Calculated properties

1. Ba4Sb2O(001) on a Si(110) substrate, fit 2: r2SCAN+rVV10 work of separation 0.897 J/m², shortest distance across 2.79 Å, interface dipole -2.50 eV